Simulation summary

With r²SCAN+rVV10, we obtain for cubic Ge(100) covered by tetragonal CaHBr(001), fit 3 a work of interfacial separation of 0.314 J m⁻², a minimum interfacial distance of 2.84 angstrom and an interfacial dipole energy of -0.0710 eV.
With r²SCAN, we obtain for the Ge2Nb2O9–4H-SiC interface (remark: a learned potential made the glass) a dielectric layer mass density of 3.29 g cm⁻³ and an insulator ε∞ of 3.00.
With r²SCAN+rVV10, we obtain for CuPd(110) on top of Sr-terminated SrSnO3(010) (orthorhombic perovskite structure) (remark: this method failed a lab check: a work of adhesion's change between two substrates) a work of separation (WoS) of 1.00 J m⁻², an adhesion energy Wad (capped at twice the metal's surface energy) of 0.999 J m⁻² and an angle of contact of 119 °.
Calculations on cubic Ta(110) covered by cubic LuIr2(100), fit 4 with r²SCAN+rVV10 yield a work of interfacial separation of 4.70 J m⁻², a minimum interfacial distance of 2.47 angstrom and a work function difference (LuIr2 minus Ta) of -0.117 eV.
Calculations on cubic SrF2(111) covered by rhombohedral BaGeF6(11-20) with r²SCAN+rVV10 yield a work of interfacial separation of 0.425 J m⁻², a minimum interfacial distance of 2.52 angstrom and an interfacial dipole energy of 0.333 eV.
Calculations on N8Sc5Zr3 (space group R-3m, #166) with r²SCAN yield a formation energy from the elements of -2.13 eV/atom.
Calculations on a hexagonal Hf(10-11)/tetragonal YPO4(110) stack with r²SCAN+rVV10 with HSE06 band edges (remark: this method failed a lab check: a barrier's change between two metals on one substrate) yield a Schottky barrier height for electrons of 2.42 eV and a Schottky barrier height for holes of 5.45 eV.
Calculations on tetragonal SnO(001) grown on orthorhombic BeO2H2(011) with r²SCAN+rVV10 with HSE06 band edges yield a band offset VBM(SnO) − VBM(BeO2H2) of 4.06 eV and a band offset CBM(SnO) − CBM(BeO2H2) of -3.30 eV.
With r²SCAN+rVV10, we obtain for orthorhombic Zr3N4(100) covered by hexagonal MoP(0001) a minimum interfacial distance of 2.12 angstrom and an interfacial dipole energy of 0.628 eV.
With r²SCAN+rVV10 with HSE06 band edges, we obtain for a cubic Pd3Sn(100)/orthorhombic PdS2(001) stack (remark: this method failed a lab check: a barrier's change between two metals on one substrate) a Schottky barrier height for electrons of 0.308 eV and a Schottky barrier height for holes of 0.598 eV.
Calculations on ScTe3 (space group P21/m, #11) with r²SCAN+rVV10 yield an interfacial adhesion work with MgO(001) computed using r2SCAN+rVV10 of 0.35 J m⁻² and an interface energy γ_int on MgO(001) from r²SCAN+rVV10 of 1.08 J m⁻².
With r²SCAN+rVV10 with HSE06 band edges, we obtain for cubic NaF(100) grown on cubic CaO(100) a band offset VBM(NaF) − VBM(CaO) of -3.53 eV and a band offset CBM(NaF) − CBM(CaO) of -0.00542 eV.
Calculations on I4/mmm Y2BiO2(103) on P-4m2 InGaP2(100) [zincblende (110)] with r²SCAN+rVV10 yield a minimum interfacial distance of 2.25 angstrom and an interfacial dipole energy of -1.24 eV.
Calculations on F-43m GaSb(110) on P-43m Cu3TaS4(110) with r²SCAN+rVV10 yield a work of interfacial separation of 0.638 J m⁻², a minimum interfacial distance of 2.43 angstrom and an interfacial dipole energy of 0.254 eV.
With r²SCAN+rVV10 with HSE06 band edges, we obtain for R-3m RbLaO2(0001) on F-43m BP(111)A, fit 3 a band offset VBM(RbLaO2) − VBM(BP) of 0.735 eV and a band offset CBM(RbLaO2) − CBM(BP) of 3.53 eV.
Calculations on Fd-3m Co3O4(100) on Cmc21 SrBi2Ta2O9(100) with r²SCAN+rVV10 yield a minimum interfacial distance of 1.79 angstrom and an interfacial dipole energy of -0.349 eV.
With r²SCAN+rVV10, we obtain for WSe2 on GaSe a binding energy per unit area of 14.6 meV Å⁻², a vertical distance between the layers of 3.54 angstrom and an interface dipole potential step of 0.00941 eV.
With r²SCAN+rVV10, we obtain for tetragonal NaMgAs(001) covered by hexagonal BaNiO3(11-20) a work of interfacial separation of 0.843 J m⁻², a minimum interfacial distance of 2.29 angstrom and an interfacial dipole energy of 1.33 eV.
Calculations on a Cd(0001) contact to ML PtSe2 with r²SCAN+rVV10 with HSE06 band edges (remark: this method failed a lab check: a barrier's change between two contacts, against spectra) yield a Schottky barrier height for electrons of 0.554 eV and a Schottky barrier height for holes of 1.19 eV.
Calculations on a cubic GdSb(100)/orthorhombic OsAs2(101) stack with r²SCAN+rVV10 with HSE06 band edges (remark: this method failed a lab check: a barrier's change between two metals on one substrate; 4f levels left out) yield a Schottky barrier height for electrons of 0.640 eV and a Schottky barrier height for holes of 0.614 eV.
With HSE06 with spin–orbit coupling, we obtain for CdS0.8125Te0.1875/Hg0.4375Zn0.5625Se on Zn0.125Mg0.875Se(001) a band offset CBM(Hg0.4375Zn0.5625Se) − CBM(CdS0.8125Te0.1875) of -0.337 eV, a band offset VBM(CdS0.8125Te0.1875) − VBM(Hg0.4375Zn0.5625Se) of -0.171 eV, a calculated band gap Eg of CdS0.8125Te0.1875 of 1.48 eV and a calculated band gap Eg of Hg0.4375Zn0.5625Se of 0.975 eV.
With r²SCAN+rVV10, we obtain for cubic Ca3BiN(100) covered by orthorhombic GeAsSe(001) a work of interfacial separation of 1.15 J m⁻², a minimum interfacial distance of 1.80 angstrom and an interfacial dipole energy of 2.06 eV.
Calculations on the Ge–SiGe (Ge fraction 0.125) heterointerface on Si0.3125Ge0.6875(001) with HSE06 with spin–orbit coupling yield a band offset CBM(Si0.875Ge0.125) − CBM(Ge) of -0.619 eV, a band offset VBM(Ge) − VBM(Si0.875Ge0.125) of 0.625 eV, a calculated band gap Eg of Ge of 0.699 eV and a calculated band gap Eg of Si0.875Ge0.125 of 0.706 eV.
With r²SCAN+rVV10, we obtain for tetragonal CuGaSe2(110) covered by orthorhombic Na2PtO2(001) a work of interfacial separation of 0.347 J m⁻², a minimum interfacial distance of 2.92 angstrom and an interfacial dipole energy of -1.22 eV.